DFT results

Crystal; Space group; System; Method; Formation enthalpy [eV/atom]
Nowotny–Juza LiMgAs; -; -; r2SCAN; -0.57
rhombohedral La₂Sc₂Sb₃Te; R3̄m; -; r2SCAN; -1.39
trigonal ZnBe₂N₂ (zinc beryllium nitride); P3̄m1; treated as non-magnetic; HSE06; -0.67
cubic AlAsS; P2₁3; -; r2SCAN+rVV10; -0.63
cubic Sc₃AgN (scandium silver nitride); Pm3̄m; -; r2SCAN; -1.00
triclinic Rb₆PdGe₂S₈; P1̄; -; rev-vdW-DF2; -1.00
rhombohedral intermetallic Gd₂MnAl₃; R3̄m; -; r2SCAN; -0.49
cubic Ag₃Sn₅P₆ (silver tin phosphide); I4̄3m; -; r2SCAN+rVV10; -0.04